Simulation summary

LAK on r2SCAN geometries run on Ga₂O₃ in the amorphous state, Ga atom (neighbours O at 1.87, 1.88 and 1.90 Å; nearest metal Ga at 2.99 Å; 3.79 Å from the defect) with the most spin in its sphere at an O vacancy holding one H (charge 0; as H on metal; the missing O was bonded to 3 Ga; nearest metals Ga at 2.0 Å, Ga at 2.1 Å, Ga at 2.1 Å, Ga at 3.0 Å and Ga at 3.2 Å) (remark: not checked against measurements; a learned potential made the glass; the isotropic part lacks core polarization; this form is never the stable one in HSE06) finished: A_iso(⁶⁹Ga) = 3636 MHz, smallest-magnitude principal value of the ⁶⁹Ga hyperfine tensor = 3551 MHz, ⁶⁹Ga hyperfine tensor eigenvalue of second-largest magnitude = 3552 MHz, principal ⁶⁹Ga hyperfine coupling constant of largest magnitude = 3806 MHz
HSE06 on r2SCAN geometries run on amorphous In-Ga-Zn oxide (In:Ga:Zn = 1:2:1), metal with the most spin at an O vacancy (charge +1) (remark: not checked against measurements; a learned potential made the glass; this method's Ga and In couplings were 30 to 70% too small in two measured radicals; the isotropic part lacks core polarization; such forms are almost never the stable ones; some sites aren't minima in HSE06) finished: average Fermi contact coupling A_iso of ⁶⁹Ga over the 25 sites where that is Ga = 2125 MHz, lowest isotropic hyperfine coupling of gallium-69 over 25 sites where that is Ga = 757 MHz, isotropic ⁶⁹Ga hyperfine coupling, highest of 25 sites where that is Ga = 4026 MHz, scatter (1σ) of the isotropic ⁶⁹Ga hyperfine coupling over 25 sites where that is Ga = 996 MHz